Al1 N1, C_Al, total magnetic moment 1 μB for q = +2 and 0 μB for q = +1; DD-r2SCAN (remark: one vibration describes it poorly; such values missed their lab check); effective vibrational energy ħΩ of the charge +2 state along the +2/+1 configuration coordinate 53 meV; dimensionless Huang–Rhys coupling constant S for the defect relaxing in charge state +1 from its charge +2 geometry 17; effective vibrational energy ħΩ of the charge +1 state along the +2/+1 configuration coordinate 76 meV; PL band width W(0 K) for electron capture by the +2 state 0.41 eV
CH3CH2OH* dissociating to CH2CH2OH* + H* on Ru(0001) at 1.9 chd/nm², 1.59 nm² cell, chd: 1,3-cyclohexadiene; harmonic transition-state theory on optB88-vdW//rev-vdW-DF2 (remark: the same calculation in rev-vdW-DF2 missed its lab check on clean surfaces' barriers; any barrier to entering the layer is left out); base-10 logarithm of the reaction probability per incident gas molecule at 300 °C, if not blocked by the layer -4.2
reaction Co(cyclo[C(CHCH3)CHCHCHCH])(EtCp)* → Co(EtCp)* + cyclo[C(CHCH3)CHCHCHCH]* on Al/Co-terminated CoAl(110); rev-vdW-DF2 (remark: this method missed its lab check; no saddle, as the path falls straight to the products); forward barrier on the proposed reaction coordinate, measured from the adsorbed reactant 0.18 eV
N1 Ta1 [P-62m, hexagonal], Pt_N; DFT (r2SCAN); net Bader charge of platinum -1.50 e; Pt site moment, m(Pt) 0 μ_B; relaxation volume 16.8 Å³; d_min(Pt-Ta) 2.29 Å; d_min(Pt-N) 2.82 Å
CH3I* dissociation to CH3* and I* on NiSi(010) with mixed Ni/Si termination (indexed with b < a < c); harmonic transition-state theory on r2SCAN+rVV10//rev-vdW-DF2 (remark: the same calculation in rev-vdW-DF2 missed its lab check on barriers); log10 of the forward rate coefficient in s⁻¹ at 200 °C 5.0; log10 of the forward rate coefficient in s⁻¹ at 300 °C 6.3; log10 of the forward rate coefficient in s⁻¹ at 400 °C 7.2; log10 of the reverse reaction rate per site in s⁻¹ at unit coverages and 300 °C -11.4; log10 of the reactive sticking probability at 300 °C -2.8
gaseous GeCl2(NEt2), name: dichloro(diethylamido)germanium; G0W0@ωB97X-D3(BJ)//ωB97X-D3(BJ) (remark: not checked against measurements); ionization energy of occupied level 1, counted from the highest, degenerate levels grouped 8.4 eV; ionization energy of occupied level 2, counted from the highest, degenerate levels grouped 9.1 eV; ionization energy of occupied level 3, counted from the highest, degenerate levels grouped 9.9 eV; ionization energy of occupied level 4, counted from the highest, degenerate levels grouped 11.4 eV; ionization energy of occupied level 5, counted from the highest, degenerate levels grouped 11.6 eV; ionization energy of occupied level 6, counted from the highest, degenerate levels grouped 11.7 eV
bond scission of adsorbed SiF4 that gives SiF3* and F* on iridium (100); RPBE//rev-vdW-DF2; transition-state energy relative to the gas-phase reactant 1.34 eV
gas-phase dissociation Y(NEtMe)2(OH)⁺ (rearranged) → Y(NEtMe)(OH) + NEtMe⁺ (rearranged); ωB97M-V//ωB97X-D3(BJ) (remark: not checked against measurements); ΔE_diss(0 K) 2.05 eV
gaseous Mo(EtCp)2; ωB97M-V//ωB97X-D3(BJ) (remark: the singlet is spin-contaminated, so the true gap may be twice this); ΔE_ST (singlet minus triplet) 29.4 kJ mol⁻¹
cubic BAs, phosphorus diffusing interstitially, path: the lowest for long-range travel, charge +1; DFT-PBEsol (remark: a rival form or path lies close; not checked against measurements); lowest principal value of the elastic dipole difference, saddle point minus orientation-averaged ground state (positive = expansive) -15.5 eV; ΔP_2 (ΔP_1 ≤ ΔP_2 ≤ ΔP_3), principal values of the saddle-point elastic dipole minus the orientation-averaged ground-state dipole, positive = expansive -6.8 eV; maximum eigenvalue of the elastic dipole difference P_saddle − ⟨P_gs⟩, with ⟨ ⟩ the average over orientations (positive = expansive) 8.5 eV
rutile TiO2, clean (110) surface, ordered monolayer of the carboxylic acid C12H24O2 (R-COOH → RCOO* + H*, R = undecyl, H* on a surface anion), Γ = 5.23 molecules nm⁻², 2/cell; r2SCAN+rVV10 on rev-vdW-DF2 geometries (remark: this kind of calculation missed its lab check; sensitive to the slab's thickness; such changes were mostly too negative; not every molecule is bonded to the surface; protons moved, so the layer isn't quite the equation's product); WF shift vs. uncoated substrate (flat-band vacuum-level step) -2.09 eV
cubic diamond (C), Vac_C–Sn_C complex, total magnetic moment 1 μB for q = -1 and 0 μB for q = -2; hybrid DFT (HSE06); configuration-coordinate difference ΔQ between the q = -1 and q = -2 equilibrium geometries 0.18 amu^½ Å; maximum atomic displacement between charge states -1 and -2 0.01 Å
Ga1 N1, N_i–Al_Ga complex, ground-state structure at each charge state q; DD-r2SCAN (remark: not checked against measurements); lowest principal elastic dipole moment at charge -1 and E_F = E_v (positive sign: defect expands the lattice) 6.5 eV; middle of the three eigenvalues of the elastic dipole P, charge state q = -1, Fermi level pinned at the VBM, P > 0 for expansion 10.2 eV; highest elastic dipole principal value for the defect with charge -1, Fermi level at the top of the valence band (expansion positive) 19.2 eV
In-Ga-Zn oxide (amorphous, 1:2:1 metal atomic ratio), O atom (bonded to 2 In and 2 Ga; 3.37 Å from the defect) at interstitial H (charge +1; as a hydroxyl; nearest metals Zn at 2.2 Å, Zn at 2.6 Å, Ga at 2.7 Å, Ga at 2.8 Å and In at 2.9 Å); LAK on r2SCAN geometries (remark: such values missed their lab check; a learned potential made the glass); C_Q(¹⁷O) -2.60 MHz
gas-phase ligand-exchange TS for NiCl2 + SiH2Cl2 → NiHCl + SiHCl3, step 2 of 2 on the triplet surface; ωB97X-D3(BJ); Si-Cl internuclear distance for the bond formed in going from reactants to products 2.08 Å; Si–Cl Mayer BO (bond made in the reaction) 1.04
clean (0001) surface of hexagonal La2O3, F atom (bonded to 3 La of the surface; F-surface La 2.36 to 2.98 Å) of reacted XeF2 (split into Xe (on La) and 2 × F (on La)), adsorbate coverage of 0.83 per nm²; PBEsol ΔSCF on r2SCAN+rVV10 geometries (remark: its lab check passed, but had no case like this; other products may be lower; a little less sure, as it converged slowly); F 1s core-level binding energy (CLBE, from the surface's pre-adsorption vacuum level, aligned to one measured peak) 688.24 eV